First-principles data

solid Sn(C8H14NS2)2(Me)2 (C8H14NS2 has SMILES CN(C(=S)[S-])C1CCCCC1), molecular crystal, space group Pnma, 4 formula units per primitive cell | rev-vdW-DF2 | mean r(Sn–S) 2.581 angstrom | mean r(Sn–C) 2.157 angstrom | intermolecular d_min(H···H) 2.05 angstrom | shortest intermolecular C···H distance 2.66 angstrom | shortest intermolecular N···H distance 2.59 angstrom